Simulation summary

Q: What does DFT (r2SCAN) give for an O atom (neighbours Ga at 1.84 Å (which has 4 O), Zn at 1.89 Å (4 O), Zn at 1.95 Å (4 O)) in a-InGaZnO$_4$ (low density, 5.53 g/cc) (defect-free, melt-quenched sample 8) (remark: not checked against measurements; a learned potential made the glass)?
A: The initial-state O 1s core-level shift (CLS) from the mean O binding energy in the defect-free film is -0.03 eV.

Q: What does DFT (r2SCAN) give for an O atom (bonded to 1 In and 2 Ga; to 2 In and 1 Ga without the defect; 3.26 Å from the defect) at an O vacancy holding one H (charge +1; as H on metal; the missing O was bonded to 2 In and 1 Ga; nearest metals Ga at 1.6 Å, In at 2.1 Å, In at 2.9 Å, In at 3.1 Å and Ga at 3.2 Å) in amorphous 4:2:3 indium-gallium-zinc oxide (remark: not checked against measurements; a learned potential made the glass; without the cell's charged background, about 0.2 eV higher per unit of positive charge; with the core hole its sign may differ)?
A: The initial-state O 1s core-level shift (CLS) from the mean O binding energy in the defect-free film is 0.17 eV and the initial-state oxygen 1s core-electron binding energy minus that of the same atom without the defect is -0.13 eV.